Computed values

According to DFT-PBEsol, Ga substituting for Mn in MnB2 (P6/mmm) (1 in 8) (remark: not the ground state) has a lattice constant a of 2.973 Å, a lattice constant c of 2.958 Å, a mean distance from the doped site to its 12 nearest neighbours of 2.284 Å and a change in volume per atom of 2.936 %.
According to DFT-PBEsol, a film with its surfaces parallel to the (001) planes of Hf2Zn3 (with a thickness of about 8 Å) has a lattice constant a of 3.152 Å, a lattice constant b of 25.54 Å, a mean distance to the nearest neighbour of 2.628 Å and a height between the outermost atoms of 6.614 Å.
At the DFT (r2SCAN) level, BiO8Sc2W (Cmmm) shows a lattice constant a of 6.712 Å, a lattice constant b of 6.867 Å, a lattice constant c of 6.519 Å, a density of 6.750 g/cm³, a mean distance to the nearest neighbour of 1.994 Å and a shortest distance between two atoms of 1.925 Å.
At the DFT (r2SCAN) level, Ni substituting for Ti (14-fold site) in Ti (P6/mmm) (1 in 36) shows a lattice constant a of 4.553 Å, a lattice constant c of 2.798 Å, a mean distance from the doped site to its 14 nearest neighbours of 2.927 Å and a change in volume per atom of -1.575 %.
According to DFT (r2SCAN), BaCuLaS2Se (Cmcm) has a lattice constant a of 4.190 Å, a lattice constant b of 13.78 Å and a lattice constant c of 11.13 Å.
According to DFT (r2SCAN), a zirconium substitutional on titanium in AlCoPtTi (I-4m2) (1/8 substitution) has a lattice constant a of 3.949 Å, a lattice constant c of 7.060 Å, a mean distance from the doped site to its 12 nearest neighbours of 2.752 Å and a change in volume per atom of 1.502 %.
According to DFT (r2SCAN), Sb substituting for Mo in TiV2MoN4 (P3m1) (1 in 4) has a lattice constant a of 2.832 Å, a lattice constant c of 10.83 Å, a mean distance from the doped site to its 6 nearest neighbours of 2.283 Å and a change in volume per atom of 2.208 %.
According to DFT (r2SCAN), NSnY2 (P6_3/mmc) has a lattice constant a of 3.548 Å and a lattice constant c of 15.26 Å.
At the DFT (r2SCAN) level, AgInTiZn (P4mm) shows a lattice constant a of 2.997 Å, a lattice constant c of 7.716 Å, a density of 8.050 g/cm³, a mean distance to the nearest neighbour of 2.798 Å and a shortest distance between two atoms of 2.729 Å.
According to DFT (r2SCAN), Br5Fr4Tl (I4) has a lattice constant a of 11.51 Å, a lattice constant c of 7.397 Å, a density of 5.069 g/cm³, a mean distance to the nearest neighbour of 3.454 Å and a shortest distance between two atoms of 3.123 Å.
At the DFT (r2SCAN) level, a lithium substitutional on germanium in Ge3Y5 (P6_3/mcm) (Li doping level: 8.33%) shows a lattice constant a of 8.522 Å, a lattice constant c of 6.440 Å, a mean distance from the doped site to its 11 nearest neighbours of 3.258 Å and a change in volume per atom of 0.968 %.
According to DFT (r2SCAN), a molybdenum substitutional on tungsten in Co2Si3W (P-4m2) (1/4 substitution) has a lattice constant a of 3.843 Å, a lattice constant c of 5.435 Å, a mean distance from the doped site to its 4 nearest neighbours of 2.346 Å and a change in volume per atom of -0.096 %.